{"formula": "one added water molecule (whole or as two hydroxyls) in amorphous In-Ga oxide (In:Ga = 2:1)", "case": "at a site beside a void where it rests at charge 0 as two hydroxyls, with O bonded to Ga at 1.88 Å, Ga at 1.98 Å, and O bonded to In at 2.14 Å, In at 2.20 Å", "xc": "DD-PBE0", "remark": "a learned potential made the glass; not checked against measurements, and a related check on crystals missed; one site in one model", "dissociation energy ΔE_diss (intact molecule → two hydroxyls) [eV]": -0.15}
{"formula": "one added water molecule (whole or as two hydroxyls) in amorphous InGaZnO4", "case": "at a site beside a void where it rests at charge 0 as two hydroxyls, with O bonded to Ga at 1.87 Å, In at 2.23 Å, and O bonded to Zn at 1.99 Å, In at 2.12 Å", "xc": "r2SCAN", "remark": "a learned potential made the glass; not checked against measurements, and a related check on crystals missed; one site in one model", "dissociation energy ΔE_diss (intact molecule → two hydroxyls) [eV]": -0.20}
{"formula": "one added water molecule (whole or as two hydroxyls) in amorphous In-Ga-Zn oxide (In:Ga:Zn = 4:1:1)", "case": "at a site beside a void where it rests at charge 0 as two hydroxyls, with O bonded to In at 2.17 Å, In at 2.22 Å, In at 2.26 Å, and O bonded to In at 2.24 Å, In at 2.24 Å", "xc": "r2SCAN", "remark": "a learned potential made the glass; not checked against measurements, and a related check on crystals missed; one site in one model; includes a lasting rearrangement of the glass", "dissociation energy ΔE_diss (intact molecule → two hydroxyls) [eV]": -0.40}
{"formula": "incorporated water (one molecule, as H2O or two hydroxyls) in amorphous In-Ga-Zn-O with [In]:[Ga]:[Zn] = 3:2:1", "case": "at a site beside a void where it rests at charge 0 as two hydroxyls, with O bonded to Zn at 2.08 Å, In at 2.13 Å, In at 2.25 Å, and O bonded to In at 2.13 Å, In at 2.46 Å", "xc": "HSE06", "remark": "a learned potential made the glass; not checked against measurements, and a related check on crystals missed; one site in one model", "dissociation energy ΔE_diss (intact molecule → two hydroxyls) [eV]": 0.02}
{"formula": "incorporated water (one molecule, as H2O or two hydroxyls) in amorphous In-Ga-Zn-O with [In]:[Ga]:[Zn] = 1:4:1", "case": "at a site beside a void where it rests at charge 0 as a whole molecule, with O bonded to In at 2.31 Å", "xc": "r2SCAN", "remark": "a learned potential made the glass; not checked against measurements, and a related check on crystals missed; one site in one model", "dissociation energy ΔE_diss (intact molecule → two hydroxyls) [eV]": 0.06}
{"formula": "incorporated water (one molecule, as H2O or two hydroxyls) in amorphous In-Ga-Zn-O with [In]:[Ga]:[Zn] = 1:3:2", "case": "at a site beside a void where it rests at charge 0 as two hydroxyls, with O bonded to Ga at 1.89 Å, Zn at 2.00 Å, Zn at 2.28 Å, and O bonded to Ga at 1.94 Å, Zn at 1.99 Å", "xc": "DD-PBE0", "remark": "a learned potential made the glass; not checked against measurements, and a related check on crystals missed; one site in one model", "dissociation energy ΔE_diss (intact molecule → two hydroxyls) [eV]": -0.94}
{"formula": "one added water molecule (whole or as two hydroxyls) in amorphous In-Zn oxide (In:Zn = 5:1)", "case": "at a site beside a void where it rests at charge 0 as two hydroxyls, with O bonded to In at 2.25 Å, In at 2.33 Å, In at 2.36 Å, and O bonded to In at 2.18 Å, In at 2.28 Å, In at 2.35 Å", "xc": "DD-PBE0", "remark": "a learned potential made the glass; not checked against measurements, and a related check on crystals missed; one site in one model", "dissociation energy ΔE_diss (intact molecule → two hydroxyls) [eV]": -1.22}
{"formula": "one added water molecule (whole or as two hydroxyls) in amorphous In-Ga-Zn oxide (In:Ga:Zn = 1:1:2)", "case": "at a site beside a void where it rests at charge 0 as two hydroxyls, with O bonded to Ga at 1.85 Å, Zn at 2.07 Å, and O bonded to Zn at 2.03 Å, In at 2.19 Å, Zn at 2.44 Å", "xc": "HSE06", "remark": "a learned potential made the glass; not checked against measurements, and a related check on crystals missed; one site in one model", "dissociation energy ΔE_diss (intact molecule → two hydroxyls) [eV]": -0.48}